rev-vdW-DF2 run on PF3 on Pt(111) finished: ΔE_ZPE upon adsorption = 0.06 eV, net Bader charge of the adsorbate = 0.28 e, change in work function due to adsorption of one adsorbate per 1.29 nm² = -0.21 eV, maximum harmonic vibrational wavenumber of the adsorbate = 864 cm-1
LC-ωPBE-D3(BJ)/SMD//B3LYP-D4 with no outer waters run on ligand exchange reaction [Cu(H2O)6]²⁺ + N2H4 → [Cu(N2H4)(H2O)5]²⁺ + H2O in water, ligand, in any protonation state: hydrazine (remark: the same calculation in ωB97M-V/SMD missed its lab check; the method's mean absolute error on like measurements is 8.8 log units) finished: decadic logarithm of the complexation constant at 25 °C = 9.6
r2SCAN-D4//ωB97X-D3(BJ) run on gaseous ZnHMe, name: hydrido(methyl)zinc (remark: not checked against measurements) finished: VIE = 9.81 eV, adiabatic ionization energy (AIE) = 9.35 eV
harmonic transition-state theory on optB88-vdW//rev-vdW-DF2 run on reaction (MeCp)* + O* → cyclo[C(CH2)CHCHCHCH]* + OH* on Ir(211) (remark: the same calculation in rev-vdW-DF2 missed its lab check on barriers) finished: lg(kf/s⁻¹) at 200 °C, site-normalised, unit coverages = -1.6, lg(kf/s⁻¹) at 300 °C, site-normalised, unit coverages = 0.9, lg(kf/s⁻¹) at 400 °C, site-normalised, unit coverages = 2.7, log10 kb (s⁻¹ per site, unit coverages) at 300 °C = -0.5
r2SCAN (VASP) run on GaP [F-43m, cubic], N_P at the (110) APB, after shear displacement parallel to the boundary plane, starting from the ideal structure, defect charge q = 0 finished: Bader charge of N at the site nearest the fault plane = -1.5 e, closest nitrogen–phosphorus contact at the position nearest the plane of the fault = 1.815 angstrom, off-center displacement of N at the site closest to the fault plane = 0.06 angstrom, Q_Bader(N), far from the fault = -1.4 e, d_min(N–Ga) far from the fault = 2.062 angstrom, distance of the N atom from its ideal site in the bulk-like region far from the fault = 0.01 angstrom
r2SCAN+rVV10 run on wurtzite Al0.75Sc0.25N in which Be replaces 6.25% of the cations and 2.08% of the N sites are left vacant for charge compensation, relaxed lattice parameters and positions (zero stress), one Al33Sc12Be3N47 SQS, no configurational averaging (remark: not checked against measurements) finished: a lattice parameter = 3.214 angstrom, c-axis lattice constant = 5.001 angstrom
rev-vdW-DF2 run on reaction Al(hfac)(CH3)* → Al(CH3)* + hfac* on Rh(111), hfac: hexafluoroacetylacetonate finished: Al-O bond length in the transition state (breaking bond) = 2.91 angstrom, imaginary frequency of the transition state (magnitude, rigid slab) = 80 cm-1, net adsorbate charge at the transition state from Bader analysis = 0.13 e, change in forward activation energy on including zero-point energy = -0.05 eV
r2SCAN with semicore states run on amorphous In-Ga-Zn oxide (In:Ga:Zn = 4:2:3), In atom (bonded to 5 O at 2.02 to 2.61 Å), defect-free, quenched sample 2 (remark: such values missed their lab check, which had only other elements; a learned potential made the glass) finished: ¹¹⁵In NQCC (C_Q) = 219 MHz